DFT results

Crystal, Space group, Case, Theory, Remark, Result
SrRu2GeP, "I4mm, no. 107", "neutral O in an interstitial position (O_i), 25-atom host supercell", TM, -, N(E) within ~0.4 eV of E_F 0.383 states/eV per atom
Ca2BiSb, "R3m, no. 160", "neutral Bi self-interstitial (Bi_i), 32-atom host supercell", vdW-DF3-opt2, -, N(E) within ~0.4 eV of E_F 0.311 states/eV per atom
PtTe, "R-3m, no. 166", -, HISS, -, N(E) within ~0.4 eV of E_F 0.361 states/eV per atom
Zr4GaPN2, "P-6m2, no. 187", "neutral Ga on the N site (Ga_N), 32-atom host supercell", HSE06, -, N(E) within ~0.4 eV of E_F 0.227 states/eV per atom
Nb3WMo4, "P4/mmm, no. 123", -, HSE12s, -, N(E) within ~0.4 eV of E_F 0.486 states/eV per atom
ordered HfS0.75Se0.75Te0.5, "P1, no. 1", -, rVV10, doubtful: it relaxed to a cell whose proportions differ from the given one's by over 8%, N(E) within ~0.4 eV of E_F 0.197 states/eV per atom
Cu2Al, "I41/amd, no. 141", -, r²SCAN, -, N(E) within ~0.4 eV of E_F 0.233 states/eV per atom
RuPt2Ni2Al5, "P4mm, no. 99", -, GGA-PBEsol, -, N(E) within ~0.4 eV of E_F 0.396 states/eV per atom
Si4CSn3, "Cm, no. 8", -, r²SCAN, -, N(E) within ~0.4 eV of E_F 0.129 states/eV per atom
NiPt, "P2/m, no. 10", "neutral Pt on the Ni site (Pt_Ni) (next to 6 Ni and 6 Pt), 36-atom host supercell", GGA-PBEsol, -, N(E) within ~0.4 eV of E_F 1.482 states/eV per atom; near-E_F spin polarization -36.33 %; total spin magnetic moment of the cell 17.08 μB; largest local spin magnetic moment μ_spin 0.748 μB
CrFe2AlC, "P4/mmm, no. 123", -, SOGGA, -, N(E) within ~0.4 eV of E_F 0.931 states/eV per atom; near-E_F spin polarization -16.33 %; largest local spin magnetic moment μ_spin 1.377 μB
WMn2, "Fd-3m, no. 227", "Fe substitutional on Mn (Fe_Mn), 1 out of 16", r²SCAN, -, N(E) within ~0.4 eV of E_F 1.187 states/eV per atom
Cu6ZnO8, "Fm-3m, no. 225", "Mn substitutional on Zn (Mn_Zn), 1 out of 4", r2SCAN+rVV10, "doubtful: the cells may be in different spin or electronic states, so their differences needn't come from the stated change", N(E) within ~0.4 eV of E_F 0.348 states/eV per atom
Zr2PtSi2, "Immm, no. 71", -, r²SCAN, -, N(E) within ~0.4 eV of E_F 0.509 states/eV per atom
quadruple perovskite YV4Cu3O12, -, "neutral O vacancy (Vac_O), 40-atom host supercell", r2SCAN+D3(BJ), -, N(E) within ~0.4 eV of E_F 0.315 states/eV per atom; near-E_F spin polarization 99.20 %; total spin magnetic moment of the cell 6 μB; largest local spin magnetic moment μ_spin 1.046 μB
Zr3Pt2PdZn3, "P31m, no. 157", "Al substitutional on Zn (Al_Zn), 1 out of 9", TM, -, N(E) within ~0.4 eV of E_F 0.630 states/eV per atom
RuPb8, "P-62m, no. 189", -, rev-vdW-DF2, -, N(E) within ~0.4 eV of E_F 0.575 states/eV per atom
Mg9In2Sn, "P4/mmm, no. 123", -, OFR2, -, N(E) within ~0.4 eV of E_F 0.386 states/eV per atom
Co3Ni3In2, Amm2, "neutral In vacancy (site 1 of 2), 32-atom cell", r²SCAN, -, N(E) within ~0.4 eV of E_F 0.878 states/eV per atom; near-E_F spin polarization -55.90 %; total spin magnetic moment of the cell 26.46 μB; largest local spin magnetic moment μ_spin 2.013 μB
ordered ScSe0.25S0.75, "Pm-3m, no. 221", "Ti substitutional on Sc (Ti_Sc) (next to 6 S), 1 out of 16", mBEEF, -, N(E) within ~0.4 eV of E_F 0.615 states/eV per atom
Y4Zn3Al, Pmmm, -, r²SCAN, -, N(E) within ~0.4 eV of E_F 0.689 states/eV per atom
Ba2SrCr2O8, "R3m, no. 160", "neutral Cr vacancy (V_Cr) (site 2 of 2), 26-atom host supercell", GGA-PBEsol, -, N(E) within ~0.4 eV of E_F 0.520 states/eV per atom; near-E_F spin polarization -4.38 %; total spin magnetic moment of the cell 3.69 μB; largest local spin magnetic moment μ_spin 0.781 μB
δ-AuSn, P63/mmc, "Y substituting for Au, 1 in 16", optB88-vdW, -, N(E) within ~0.4 eV of E_F 0.387 states/eV per atom
LaOs2B2, "Fddd, no. 70", "neutral La on the Os site (La_Os), 30-atom host supercell", HSE06, -, N(E) within ~0.4 eV of E_F 0.212 states/eV per atom
FeGeO3 clinopyroxene, C2/c, -, r2SCAN+rVV10, -, N(E) within ~0.4 eV of E_F 0.148 states/eV per atom; near-E_F spin polarization -94.11 %; largest local spin magnetic moment μ_spin 3.599 μB
LuAg4, "C2/m, no. 12", -, r²SCAN, -, N(E) within ~0.4 eV of E_F 0.288 states/eV per atom
orthorhombic MnAl6, -, "Fe substitutional on Mn (Fe_Mn), 1 out of 4", GGA-PBEsol, -, N(E) within ~0.4 eV of E_F 0.315 states/eV per atom
Fe4Co, "P-3m1, no. 164", -, HSE06, -, N(E) within ~0.4 eV of E_F 0.866 states/eV per atom
Ti4Al3, Cmmm, -, GGA-PBEsol, -, N(E) within ~0.4 eV of E_F 0.689 states/eV per atom
B2 IrAl, "Pm-3m, no. 221", "Mo substitutional on Ir (Mo_Ir), 12.5% Mo doping", GGA-PBEsol, -, N(E) within ~0.4 eV of E_F 0.370 states/eV per atom
Mo (molybdenum), -, -, vdW-DF-cx, -, N(E) within ~0.4 eV of E_F 0.670 states/eV per atom
In2S, R-3m, "Pb substituting for In (3-fold site), 1 in 16", optB88-vdW, -, N(E) within ~0.4 eV of E_F 0.335 states/eV per atom